First-principles data

Q: What does MACE-MPA-0 (machine-learned potential) give for AsPtY [#187]?
A: The B0 is 117 GPa.

Q: What does PET-OMAD-S (machine-learned potential) give for Ge2Sn3 [#74]?
A: The B0 is 47 GPa.

Q: What does PET-MAD-S 1.6 (machine-learned potential) give for HgMgP4Pb2 [#82]?
A: The B0 is 56 GPa.

Q: What does DFT (PBEsol) give for Br6CaSbTl [#149]?
A: The B0 is 15 GPa.

Q: What does HSE06+D3(BJ) give for Mg3STe2 [#8]?
A: The B0 is 28 GPa.

Q: What does DFT (PBEsol) give for AsGa2InSb2 [#44]?
A: The B0 is 52 GPa.

Q: What does DFT (PBEsol) give for Ag3P2Pt3Y2 [#42]?
A: The B0 is 128 GPa.

Q: What does DFT (PBEsol) give for AsSbSr4 [#123]?
A: The B0 is 33 GPa.

Task: estimate the DFT (PBEsol) result for Al4NP3 [#8].
Answer: B0 101 GPa

Q: What does DFT-LDA give for PbSSeZn [#186]?
A: The B0 is 48 GPa.

Task: estimate the DFT-LDA result for Pb2SiGeC2 [P3m1].
Answer: B0 65 GPa

Q: What does MEAM (force field) give for Cu3Pt2 [#166]?
A: The B0 is 187 GPa.